Computed values

Q: What does r2SCAN+rVV10 give for a surface Mg atom (bonded to 3 O, and to Cl of the adsorbate; 0.4 Å above the adsorbate-free surface's top heavy atom) beside the adsorbed product of the step TiCl4 → TiCl3* + Cl* on bare MgO (100) substrate (0.71 nm⁻² coverage) (remark: the product may have lower forms)?
A: The min. Mg-O bond distance is 2.01 Å, the largest bonded Mg–O distance is 2.14 Å and the length of the Mg-Cl bond to the adsorbed species is 2.30 Å.